Relaxed structures from a DFT study of B on Ga's site at the Ga core of the Lomer edge dislocation in GaAs (F-43m)

They can include metastable forms and reference structures, such as a clean host or a free molecule. Learned potentials proposed many of the starting structures, and made any amorphous part.

The defect in the dipole's cell (As280BGa279, charge +2), relaxed in r2SCAN:
560
Lattice="19.9079 -20.1493 -2.0116 19.9108 20.1493 1.9971 0 0 16.0337" pbc="T T T"
As 10.614 -5.205 -0.248
Ga 12.561 -6.605 -0.058
Ga 19.946 -18 -0.009
As 22.045 -16.569 -0.012
As 18.071 -16.503 -0.01
Ga 20.448 -12.251 -0.011
Ga 24.44 -12.293 -0.011
Ga 16.549 -12.13 -0.007
Ga 12.634 -11.967 -0.006
As 26.516 -10.892 -0.011
As 18.539 -10.75 -0.01
As 22.462 -10.818 -0.011
As 10.617 -10.66 -0.003
As 14.638 -10.662 -0.008
Ga 8.663 -6.605 -0.048
Ga 16.518 -6.564 -0.01
Ga 20.382 -6.475 -0.011
Ga 24.388 -6.471 -0.01
Ga 28.473 -6.382 -0.01
Ga 32.581 -6.382 -0.01
As 6.709 -5.229 0.001
As 14.518 -5.228 -0.008
As 18.366 -5.032 -0.01
As 22.327 -5.024 -0.009
As 26.363 -4.975 -0.009
As 34.69 -4.975 -0.011
As 30.527 -4.856 -0.01
Ga 9.392 -1.301 -0.031
Ga 11.823 -1.305 -0.03
Ga 5.548 -0.827 0
Ga 15.674 -0.828 -0.005
Ga 1.534 -0.741 -0.001
Ga 19.696 -0.741 -0.007
Ga 23.736 -0.696 -0.008
Ga 37.318 -0.694 -0.014
Ga 27.826 -0.617 -0.009
Ga 33.23 -0.616 -0.012
Ga 10.604 -4.03 1.899
As 19.545 -19.397 1.997
Ga 18.291 -15.088 1.996
Ga 22.261 -15.146 1.993
As 24.355 -13.753 1.99
As 20.332 -13.673 1.993
As 16.475 -13.505 1.998
Ga 18.542 -9.359 1.994
Ga 22.466 -9.372 1.993
Ga 26.507 -9.401 1.994
Ga 10.615 -9.308 1.994
Ga 14.61 -9.288 1.976
As 8.634 -7.955 1.967
As 12.6 -7.956 1.959
As 16.587 -7.927 1.994
As 20.481 -7.899 1.993
As 24.472 -7.932 1.994
As 28.515 -7.881 1.994
Ga 6.821 -3.867 2.003
Ga 14.397 -3.868 1.992
Ga 18.173 -3.625 1.996
Ga 22.143 -3.595 1.996
Ga 26.23 -3.519 1.995
Ga 34.824 -3.519 1.993
Ga 30.529 -3.362 1.994
As 8.777 -2.526 1.997
As 12.442 -2.528 2.002
As 5.103 -2.216 2.003
As 16.121 -2.215 1.999
As 20.059 -2.144 1.998
As 24.068 -2.113 1.997
As 36.983 -2.113 1.991
As 28.229 -2.019 1.995
As 32.825 -2.019 1.992
Ga 8.195 1.872 1.987
Ga 13.026 1.87 1.989
Ga 4.055 2.09 2
Ga 17.173 2.087 1.998
Ga 21.195 2.146 1.999
Ga 25.134 2.211 1.998
Ga 35.921 2.213 1.989
Ga 28.795 2.69 1.994
Ga 32.261 2.691 1.993
As 10.614 3.084 1.997
As 6.252 3.439 1.991
As 14.976 3.433 1.997
As 19.095 3.575 2.002
As 23.073 3.643 2.001
As 26.772 3.943 1.996
As 34.283 3.944 1.991
As 30.527 4.289 1.994
Ga 8.604 7.709 2.001
Ga 12.631 7.709 2.002
Ga 16.701 7.853 2.004
Ga 20.694 7.895 2.003
Ga 24.594 8.018 2.002
Ga 28.511 8.182 1.995
As 10.617 9.234 2.002
As 14.626 9.256 2.002
As 18.68 9.327 2.003
As 22.603 9.396 2.002
As 26.507 9.486 2.001
Ga 24.621 13.583 2.001
Ga 16.758 13.678 2.001
Ga 20.76 13.673 1.999
As 18.816 15.124 1.999
As 22.775 15.115 1.997
Ga 19.943 -17.998 4.001
As 22.042 -16.567 3.998
As 18.068 -16.5 4.002
Ga 20.447 -12.251 3.997
Ga 24.442 -12.298 3.997
Ga 16.538 -12.116 3.995
Ga 12.632 -11.958 4
As 26.517 -10.894 3.998
As 22.463 -10.82 3.996
As 18.537 -10.749 3.998
As 10.617 -10.648 4
As 14.627 -10.64 3.987
Ga 8.629 -6.654 4
Ga 12.594 -6.656 3.991
Ga 16.517 -6.56 3.998
Ga 20.386 -6.478 3.998
Ga 24.39 -6.472 3.998
Ga 28.474 -6.382 3.998
Ga 32.58 -6.383 3.998
As 10.615 -5.335 3.957
As 6.711 -5.223 4.009
As 14.516 -5.224 4
As 18.373 -5.035 4
As 22.331 -5.026 4
As 26.365 -4.975 3.999
As 34.688 -4.976 3.997
As 30.527 -4.856 3.998
Ga 9.391 -1.259 4.005
Ga 11.823 -1.261 4.005
Ga 5.539 -0.828 4.008
Ga 15.682 -0.829 4.003
Ga 1.527 -0.741 4.008
Ga 19.703 -0.742 4.003
Ga 23.739 -0.696 4.002
Ga 37.314 -0.694 3.995
Ga 27.828 -0.616 4
Ga 33.228 -0.615 3.997
As 7.743 0.508 4.002
As 13.482 0.504 4.008
As 3.667 0.692 4.005
As 17.561 0.688 4.005
As 21.596 0.75 4.004
As 25.63 0.825 4.003
As 35.424 0.827 3.994
As 29.284 1.354 3.999
As 31.771 1.355 3.998
Ga 10.616 4.618 4.003
Ga 6.412 4.889 3.999
Ga 14.817 4.885 4.003
Ga 18.878 4.999 4.006
Ga 22.852 5.058 4.006
Ga 26.682 5.315 4.001
Ga 34.374 5.316 3.995
Ga 30.528 5.588 3.999
As 8.585 6.198 4.003
As 12.648 6.197 4.005
As 16.785 6.391 4.006
As 20.81 6.471 4.007
As 24.669 6.643 4.006
As 28.519 6.851 4.001
As 32.537 6.851 3.997
Ga 10.618 10.74 4.006
Ga 14.638 10.748 4.006
Ga 18.677 10.775 4.007
Ga 22.6 10.788 4.006
Ga 26.532 10.86 3.985
As 16.672 12.215 4.005
As 20.661 12.248 4.004
As 24.555 12.22 4.005
As 12.629 12.268 4.006
Ga 22.963 16.524 4.004
Ga 19 16.554 4.004
As 21.08 18.005 4.001
As 19.546 -19.399 6.004
Ga 18.284 -15.079 6.004
Ga 22.26 -15.146 6.003
As 24.354 -13.753 6.004
As 20.33 -13.671 6.002
As 16.468 -13.491 6.005
Ga 18.545 -9.357 6.002
Ga 22.468 -9.373 6.001
Ga 26.508 -9.401 6.002
Ga 10.615 -9.313 6.008
Ga 14.628 -9.31 6.003
As 8.614 -7.988 6.012
As 12.62 -7.989 6.005
As 16.589 -7.926 6.003
As 20.485 -7.9 6.003
As 24.473 -7.933 6.002
As 28.516 -7.881 6.002
Ga 10.604 -4.037 6.009
Ga 6.821 -3.867 6.015
Ga 14.397 -3.867 6.003
Ga 18.176 -3.626 6.004
Ga 22.145 -3.596 6.004
Ga 26.231 -3.52 6.003
Ga 34.823 -3.52 6.001
Ga 30.529 -3.362 6.002
As 8.777 -2.528 6.009
As 12.442 -2.53 6.012
As 5.102 -2.216 6.011
As 16.123 -2.216 6.008
As 20.061 -2.145 6.007
As 24.069 -2.114 6.005
As 36.983 -2.114 5.999
As 28.229 -2.019 6.004
As 32.825 -2.019 6.001
Ga 8.185 1.894 6.009
Ga 13.036 1.891 6.012
Ga 4.05 2.092 6.011
Ga 17.177 2.089 6.01
Ga 21.198 2.149 6.009
Ga 25.136 2.212 6.007
Ga 35.92 2.215 5.999
Ga 28.795 2.692 6.004
Ga 32.26 2.693 6.003
As 10.614 3.089 6.01
As 14.986 3.444 6.013
As 6.242 3.451 6.008
As 19.098 3.577 6.012
As 23.075 3.646 6.012
As 26.773 3.946 6.006
As 34.281 3.947 6.001
As 30.527 4.292 6.004
Ga 8.604 7.706 6.009
Ga 12.631 7.705 6.01
Ga 16.699 7.848 6.011
Ga 20.695 7.895 6.011
Ga 24.605 8.031 6.003
Ga 28.513 8.19 6.002
As 10.617 9.232 6.01
As 14.626 9.254 6.01
As 18.679 9.324 6.011
As 22.605 9.397 6.01
As 26.518 9.508 5.995
Ga 24.623 13.588 6.009
Ga 16.755 13.677 6.009
Ga 20.756 13.67 6.009
As 18.811 15.122 6.007
As 22.768 15.112 6.007
Ga 19.945 -17.999 8.008
As 22.044 -16.569 8.007
As 18.069 -16.502 8.005
Ga 24.439 -12.292 8.006
Ga 20.445 -12.249 8.006
Ga 16.537 -12.115 8.013
Ga 12.632 -11.958 8.013
As 26.516 -10.892 8.006
As 22.46 -10.817 8.006
As 18.536 -10.748 8.007
As 10.617 -10.648 8.018
As 14.626 -10.639 8.021
Ga 8.628 -6.655 8.025
Ga 12.595 -6.655 8.017
Ga 16.517 -6.559 8.007
Ga 20.387 -6.478 8.007
Ga 24.39 -6.472 8.007
Ga 28.474 -6.383 8.006
Ga 32.58 -6.383 8.006
As 6.711 -5.224 8.019
As 14.516 -5.223 8.01
As 18.374 -5.035 8.009
As 22.332 -5.026 8.009
As 26.365 -4.975 8.007
As 34.688 -4.976 8.006
As 30.527 -4.856 8.006
Ga 9.392 -1.258 8.014
Ga 11.825 -1.261 8.015
Ga 5.541 -0.829 8.016
Ga 15.684 -0.83 8.012
Ga 1.528 -0.742 8.017
Ga 19.703 -0.742 8.011
Ga 23.74 -0.696 8.01
Ga 37.315 -0.695 8.003
Ga 27.828 -0.617 8.008
Ga 33.229 -0.616 8.005
As 7.743 0.508 8.014
As 13.483 0.503 8.019
As 3.668 0.691 8.015
As 17.562 0.688 8.015
As 21.596 0.748 8.012
As 25.63 0.824 8.011
As 35.425 0.826 8.002
As 29.284 1.353 8.007
As 31.771 1.354 8.006
Ga 10.616 4.618 8.016
Ga 6.411 4.889 8.019
Ga 14.818 4.886 8.022
Ga 18.88 5 8.016
Ga 22.859 5.067 8.014
Ga 26.684 5.321 8.009
Ga 34.372 5.322 8.004
Ga 30.528 5.595 8.007
As 8.584 6.199 8.015
As 12.648 6.198 8.017
As 16.786 6.392 8.019
As 20.812 6.473 8.016
As 24.676 6.656 8.012
As 28.52 6.859 8.008
As 32.536 6.86 8.004
Ga 10.618 10.74 8.014
Ga 14.637 10.747 8.014
Ga 18.675 10.773 8.015
Ga 22.597 10.79 8.014
Ga 26.514 10.839 8.012
As 16.67 12.214 8.014
As 20.657 12.246 8.013
As 24.553 12.221 8.013
As 12.629 12.268 8.014
Ga 22.962 16.523 8.012
Ga 18.998 16.553 8.012
As 21.079 18.004 8.01
As 10.614 -5.336 8.063
As 19.55 -19.4 10.013
Ga 18.291 -15.088 10.01
Ga 22.261 -15.145 10.01
As 20.331 -13.672 10.009
As 24.352 -13.748 10.009
As 16.475 -13.505 10.01
Ga 18.542 -9.358 10.011
Ga 22.465 -9.37 10.011
Ga 26.507 -9.4 10.011
Ga 10.615 -9.307 10.023
Ga 14.609 -9.287 10.031
As 16.586 -7.926 10.012
As 20.48 -7.898 10.013
As 24.471 -7.931 10.011
As 28.515 -7.88 10.011
Ga 6.823 -3.869 10.027
Ga 14.399 -3.866 10.015
Ga 18.175 -3.625 10.012
Ga 22.144 -3.595 10.013
Ga 26.231 -3.52 10.011
Ga 34.825 -3.52 10.01
Ga 30.529 -3.362 10.01
As 8.777 -2.524 10.019
As 12.442 -2.529 10.021
As 5.105 -2.216 10.021
As 16.123 -2.216 10.017
As 20.06 -2.145 10.016
As 24.068 -2.114 10.014
As 36.984 -2.114 10.008
As 28.229 -2.019 10.012
As 32.826 -2.019 10.009
Ga 8.197 1.872 10.031
Ga 13.028 1.869 10.034
Ga 4.055 2.09 10.021
Ga 17.173 2.087 10.02
Ga 21.196 2.148 10.016
Ga 25.135 2.212 10.014
Ga 35.92 2.214 10.006
Ga 28.795 2.692 10.01
Ga 32.26 2.692 10.009
As 10.615 3.084 10.023
As 6.252 3.438 10.025
As 14.977 3.434 10.03
As 19.095 3.576 10.021
As 23.074 3.645 10.016
As 26.773 3.945 10.012
As 34.282 3.946 10.006
As 30.527 4.291 10.009
Ga 8.604 7.709 10.018
Ga 12.631 7.709 10.019
Ga 16.702 7.853 10.02
Ga 20.696 7.896 10.02
Ga 24.606 8.032 10.021
Ga 28.513 8.191 10.015
As 10.617 9.234 10.018
As 14.627 9.256 10.019
As 18.681 9.328 10.021
As 22.606 9.398 10.018
As 26.518 9.509 10.028
Ga 24.622 13.587 10.018
Ga 16.755 13.676 10.018
Ga 20.756 13.669 10.018
As 18.812 15.122 10.016
As 22.768 15.112 10.016
As 8.633 -7.956 10.058
As 12.598 -7.954 10.052
Ga 10.605 -4.03 10.117
Ga 19.946 -17.999 12.016
As 22.043 -16.567 12.014
As 18.07 -16.503 12.015
Ga 20.448 -12.251 12.014
Ga 24.44 -12.293 12.014
Ga 16.549 -12.13 12.014
Ga 12.633 -11.967 12.019
As 26.516 -10.891 12.015
As 22.462 -10.817 12.014
As 10.617 -10.66 12.021
As 14.638 -10.663 12.015
As 18.539 -10.75 12.015
Ga 16.517 -6.563 12.015
Ga 20.382 -6.475 12.018
Ga 24.388 -6.47 12.016
Ga 28.473 -6.382 12.016
Ga 32.581 -6.382 12.015
As 6.709 -5.229 12.028
As 14.519 -5.227 12.018
As 18.366 -5.032 12.019
As 22.327 -5.024 12.018
As 26.363 -4.975 12.016
As 34.69 -4.975 12.014
As 30.527 -4.856 12.015
Ga 11.826 -1.302 12.049
Ga 5.55 -0.827 12.024
Ga 15.677 -0.828 12.019
Ga 1.535 -0.74 12.025
Ga 19.698 -0.741 12.019
Ga 23.736 -0.695 12.018
Ga 37.319 -0.694 12.011
Ga 27.826 -0.616 12.016
Ga 33.23 -0.615 12.013
As 7.76 0.48 12.044
As 13.468 0.476 12.049
As 3.674 0.689 12.025
As 17.556 0.686 12.025
As 21.592 0.748 12.02
As 25.628 0.824 12.019
As 35.427 0.826 12.01
As 29.284 1.353 12.014
As 31.771 1.354 12.013
Ga 10.616 4.623 12.022
Ga 6.409 4.897 12.021
Ga 14.82 4.894 12.025
Ga 18.879 5.001 12.023
Ga 22.853 5.059 12.02
Ga 26.682 5.316 12.017
Ga 34.373 5.317 12.011
Ga 30.528 5.588 12.014
As 8.584 6.202 12.022
As 12.648 6.201 12.023
As 16.787 6.396 12.025
As 20.811 6.472 12.024
As 24.669 6.643 12.018
As 28.519 6.851 12.015
As 32.536 6.852 12.011
Ga 10.618 10.741 12.023
Ga 14.638 10.749 12.023
Ga 18.678 10.776 12.025
Ga 22.6 10.788 12.023
Ga 26.532 10.86 12.038
As 16.672 12.216 12.023
As 20.662 12.248 12.024
As 24.555 12.22 12.022
As 12.629 12.269 12.023
Ga 22.965 16.523 12.02
Ga 19.001 16.554 12.02
As 21.082 18.004 12.018
Ga 8.663 -6.606 12.073
Ga 12.56 -6.602 12.067
Ga 9.395 -1.302 12.05
As 10.613 -5.204 12.266
As 19.549 -19.4 14.02
Ga 18.291 -15.088 14.019
Ga 22.261 -15.145 14.019
As 20.331 -13.672 14.018
As 24.352 -13.748 14.018
As 16.475 -13.504 14.021
Ga 18.546 -9.359 14.019
Ga 22.468 -9.372 14.018
Ga 26.507 -9.4 14.019
Ga 10.616 -9.32 14.025
Ga 14.638 -9.323 14.02
As 8.604 -8.01 14.03
As 12.63 -8.01 14.021
As 16.591 -7.929 14.02
As 20.484 -7.899 14.02
As 24.473 -7.931 14.019
As 28.515 -7.88 14.02
B 10.607 -4.021 14.025
Ga 6.895 -3.881 14.033
Ga 14.325 -3.88 14.02
Ga 18.128 -3.623 14.021
Ga 22.125 -3.594 14.021
Ga 26.224 -3.52 14.02
Ga 34.831 -3.52 14.018
Ga 30.529 -3.363 14.019
As 8.987 -2.731 14.024
As 12.234 -2.732 14.029
As 5.179 -2.221 14.028
As 16.048 -2.222 14.025
As 20.027 -2.149 14.023
As 24.055 -2.115 14.022
As 36.997 -2.114 14.016
As 28.225 -2.02 14.02
As 32.83 -2.02 14.017
Ga 8.187 1.897 14.026
Ga 13.036 1.893 14.029
Ga 4.053 2.093 14.027
Ga 17.174 2.09 14.026
Ga 21.195 2.148 14.024
Ga 25.134 2.211 14.023
Ga 35.921 2.213 14.014
Ga 28.795 2.69 14.019
Ga 32.26 2.691 14.018
As 10.615 3.093 14.027
As 14.984 3.446 14.03
As 6.244 3.452 14.024
As 19.096 3.577 14.028
As 23.073 3.644 14.025
As 26.772 3.943 14.021
As 34.282 3.944 14.016
As 30.527 4.289 14.018
Ga 8.604 7.71 14.026
Ga 12.63 7.71 14.027
Ga 16.7 7.853 14.029
Ga 20.694 7.894 14.028
Ga 24.594 8.018 14.022
Ga 28.511 8.182 14.021
As 10.617 9.235 14.027
As 14.626 9.256 14.027
As 18.68 9.327 14.029
As 22.603 9.396 14.027
As 26.507 9.486 14.023
Ga 24.622 13.583 14.026
Ga 16.758 13.678 14.027
Ga 20.761 13.673 14.028
As 18.816 15.124 14.025
As 22.776 15.115 14.026
As 7.758 0.48 16.006
As 13.466 0.475 16.012
As 3.673 0.689 16.029
As 17.555 0.686 16.028
As 21.591 0.747 16.028
As 25.628 0.824 16.027
As 35.427 0.826 16.018
As 29.284 1.353 16.023
As 31.771 1.353 16.022
Ga 10.616 4.623 16.031
Ga 6.409 4.897 16.03
Ga 14.82 4.893 16.033
Ga 18.878 5 16.032
Ga 22.853 5.059 16.03
Ga 26.681 5.314 16.026
Ga 34.375 5.316 16.02
Ga 30.528 5.587 16.023
As 8.584 6.202 16.03
As 12.648 6.201 16.032
As 16.787 6.396 16.034
As 20.811 6.472 16.033
As 24.669 6.643 16.029
As 28.519 6.849 16.025
As 32.537 6.849 16.02
Ga 10.618 10.741 16.031
Ga 14.637 10.748 16.031
Ga 18.676 10.775 16.032
Ga 22.596 10.787 16.031
Ga 26.504 10.826 16.029
As 16.671 12.216 16.031
As 20.658 12.247 16.03
As 24.551 12.217 16.03
As 12.629 12.269 16.031
Ga 23.011 16.526 16.028
Ga 19.019 16.555 16.028
As 21.115 18.001 16.026
